Li2CuAs [F-43m] was studied in r2SCAN meta-GGA, where its atomic volume equals 13.1 Å3/atom.
monoclinic Pb$_3$W$_2$Tc$_2$O$_{13}$ (lead tungsten technetium oxide) [No. 8] was studied in r²SCAN+U, where its atomic volume equals 14.3 Å3/atom.
Within r2SCAN meta-GGA, monoclinic Ag$_2$SrTa$_2$O$_7$ (silver strontium tantalum oxide) [No. 12] is found to have an atomic volume of 14.2 Å3/atom.
Mg3BePo4 [I-42m] was studied in HSEsol, where its atomic volume equals 32.9 Å3/atom.